At the r²SCAN level, the (111) surface of SrCa2AlO4F in #140 shows a surface energy of 1.27 J/m².

At the r2SCAN+U level, PdTiCl6 in I4122 shows a volume of 35.2 Å³ per atom.

At the r²SCAN level, Tm11Sb2Te20 in #10 shows an energy of formation of -1.36 eV per atom.

According to r²SCAN, Ag20Bi3TcOF31 in #8 (remark: the magnetic order is undecided) has a net moment of 0.05 μB per atom.